Computed values

At the r²SCAN on r²SCAN+rVV10 geometries level, one Kr atom in SiO2 glass of ordinary density modelled by the bond-switching method (bottleneck geometry for a single cell: centre to nearest atom of the empty glass 2.3 Å, ring composition 7 Si and 7 O, shortest guest–glass separation Kr···O 2.68 Å) (remark: the same calculation in r2SCAN+rVV10 missed its lab check on average over such films; the glass is a bond-switching model) shows an overall permeation barrier along the optimal minimum-energy path (MEP) through the glass, referenced to the isolated gas species of 1.79 eV and a bottleneck energy of the easiest diffusion path through the glass, relative to the most stable site of 1.65 eV. At the HISS level, interstitial hydrogen near the interfaces of Si3N4 with the two polar faces of GaN (0.0 Å into the amorphous Si3N4 from interface 2, the N face, (000-1), of GaN against Si3N4, bonded to 1 N at charge +1, bonded to 1 N at charge -1) (remark: one site in one model; the defect moves or rebonds away from this site; the H stays a proton, with its electrons on the stack's own atoms; the same calculation in HSE06 missed its lab check) shows an effective correlation energy U_eff at charge state 0 of -2.59 eV. At the optB88-vdW//rev-vdW-DF2 level, the reaction TiCpCl3(g) + 9/2 [AlH(CH3)2]2(g) → TiAl(s) + AlCp(g) + 6 Al(CH3)3(g) + AlCl3(g) + 9/2 H2(g) (remark: this method missed its lab check, putting depositions too far uphill) shows an electronic energy of reaction of 5.08 eV, a reaction free energy at 200 °C with each gas at 1 bar of -0.09 eV, a reaction free energy at 300 °C with each gas at 1 bar of -1.07 eV and a reaction free energy at 400 °C with each gas at 1 bar of -2.04 eV. At the r²SCAN+rVV10 level, the reaction Al-N + H2O → Al-OH + H-N of one molecule with one Al-N bond in amorphous phase of Al3O3N (at a representative 1.78 Å Al–N bond, with the attacked Al coordinated by 2 O and 2 N, and the leaving N by 4 Al at 94°, 110° and 116° to that bond) (remark: this method missed its lab check on reaction energies; a learned potential made the glass; other bonds change too; the search is unsure in glasses with a metal; the attacked bond doesn't fully break) shows a reaction free energy (25 °C, 1 bar of each gas) of 1.23 eV, a reaction free energy (400 °C, 1 bar of each gas) of 1.90 eV and a reaction free energy (900 °C, 1 bar of each gas) of 2.75 eV. At the rev-vdW-DF2 level, *CCHCHC → *CCHCC + *H over Mo(110) (remark: not checked against measurements) shows a reaction energy with each species adsorbed separately of -0.01 eV. According to r²SCAN on HSE06 geometries, Cu on Zn's site next to F on O's site in wurtzite ZnO (P63mc) (charge +1, spin 1/2, about Cs symmetry, nucleus: O with 1 Cu at 1.90 Å and 3 Zn at 1.99 to 2.00 Å, 1.9 Å from the atom with the most spin) has a ¹⁷O NQCC of -2.67 MHz and a net spin within the atom's Voronoi cell of 0.126 electrons. At the r²SCAN+rVV10 level, Pb-doped antipolar orthorhombic Pbca Hf0.5Zr0.5O2 with 9.38% Pb on the cation sites and 4.69% charge-compensating O vacancies on the O sites (zero external stress, random alloy modelled by one Zr15Hf14Pb3O61 SQS) (remark: not checked against measurements) shows a computed band gap E_g (counting any defect levels) of 3.26 eV. According to ωB97X-D3(BJ), gaseous V(O)Me3⁻ (doublet, anion of: trimethyloxovanadium) has a largest carbon–vanadium–oxygen bond angle of 117 deg. At the r²SCAN-D4//ωB97X-D3(BJ) level, gaseous AlH(PH3) (name: hydrido(phosphine)aluminium) (remark: not checked against measurements) shows a vertical ionization energy of 7.18 eV, an AIE of 6.75 eV, a vertical electron affinity (VEA) of 0.43 eV, an adiabatic electron affinity E_ea of 0.61 eV and a vertical detachment energy of the anion of 0.68 eV. At the scalar-relativistic r²SCAN level, the isolated neutral Ne–Te diatomic system (lowest electronic state located, positive if the negative end points away from Te) shows an electric dipole moment μ(r = 0.5 Å) of 2.49 D, an electric dipole moment μ(r = 0.6 Å) of 1.73 D, an electric dipole moment μ(r = 0.7 Å) of -1.88 D, an electric dipole moment μ(r = 0.8 Å) of -4.98 D, an electric dipole moment μ(r = 0.9 Å) of -4.09 D and an electric dipole moment μ(r = 1 Å) of -4.03 D. According to a collision-limit estimate on CCSD(T)//PBE0-D3(BJ), the gas-phase reaction SnH2(NH2Me) → SnH2 + MeNH2 (remark: not checked against measurements) has an upper-bound log10 k(p→∞) at 200 °C, with k in s⁻¹ of 6.7, an upper-bound log10 k(p→∞) at 300 °C, with k in s⁻¹ of 8.5 and an upper-bound log10 k(p→∞) at 400 °C, with k in s⁻¹ of 9.7. At the r²SCAN ΔSCF on r²SCAN+rVV10 geometries level, a Ru atom (bonded to 4 O, and to N of the surface) of intact adsorbed RuO4 on clean TiN(100) (coverage 0.86 × 10¹⁴ cm⁻²) (remark: its lab check passed, but had no case like this; partly dissociated, with a bond stretched by over 18%; its calibration, in a metal, may not carry over; less sure for a transition metal in a compound) shows a Ru 3d5/2 BE (vs. E_F, one-point calibration to experiment) of 280.48 eV. At the transition-state theory on rev-vdW-DF2//r²SCAN+rVV10 level, the reaction Si2H6(g) + H* → SiH3* + SiH4(g) (exchange with a surface group; the molecule's Si atom gives one of its own H atoms to the leaving group, and takes the surface's) at a surface Si atom on hydrogen-covered silicon (001)-2×1 surface with its in-plane lattice parameter changed by +3.0% (surface cell area 2.51 nm²) (remark: not checked against measurements) shows a common logarithm of the barrier-crossing frequency per free site, in s⁻¹, from the gas at 1 Torr and 400 °C of -8.1, a common logarithm of the barrier-crossing frequency per free site, in s⁻¹, from the gas at 1 Torr and 600 °C of -5.5, a common logarithm of the barrier-crossing frequency per free site, in s⁻¹, from the gas at 1 Torr and 800 °C of -3.9, a common logarithm of the barrier-crossing frequency per free site, in s⁻¹, from the gas at 1 Torr and 1000 °C of -2.7, a log10(k/s⁻¹) from the adsorbed state at 400 °C of -0.1 and a log10(k/s⁻¹) from the adsorbed state at 600 °C of 2.9. According to ωB97M(2)//PBE0-D3(BJ), the gas-phase reaction Zr(NMe2)3(OiPr) → Zr(NMe2)2(OiPr) + NMe2 (remark: not checked against measurements) has a bond dissociation energy at 298 K (as an enthalpy) of 369.2 kJ mol⁻¹. According to harmonic transition-state theory on r²SCAN+rVV10//rev-vdW-DF2, the reaction Ti(cyclo[CCHCHCHCH])(N(CH3)2)3* → Ti(N(CH3)2)3* + cyclo[CCHCHCHCH]* on Si-terminated C49-TiSi2(021) (axes a < c < b) (remark: the same calculation in rev-vdW-DF2 missed its lab check on barriers) has a 200 °C forward rate constant, log10(k/s⁻¹) of 4.9, a 300 °C forward rate constant, log10(k/s⁻¹) of 6.4, a 400 °C forward rate constant, log10(k/s⁻¹) of 7.5 and a log10(k_rev/s⁻¹) at 300 °C, per site at unit coverages of 1.3. According to RPBE//r²SCAN+rVV10, the reaction ZnEt2 → ZnEt* + Et* (dissociative adsorption) on bare β-Si3N4(0001) (1.50 nm² cell) (remark: not checked against measurements) has a reaction energy ΔE_r with respect to the isolated reactants of -2.57 eV and a reaction energy (from the separated reactants to the product, at the best site found) of -2.36 eV.